Simulation summary

When an O atom (bonded to 2 In, 1 Ga and 1 Zn; 3.25 Å from the defect) at an O vacancy (charge 0; the missing O was bonded to 1 In, 2 Ga and 1 Zn; nearest metals In at 1.2 Å, Ga at 1.7 Å, Ga at 2.3 Å, Zn at 2.6 Å and In at 3.6 Å) in amorphous InGaZnO4 (cooled at 270 K/ps) is calculated with LAK on r2SCAN geometries (remark: such values missed their lab check; a learned potential made the glass), the oxygen-17 quadrupolar coupling C_Q is 2.02 MHz.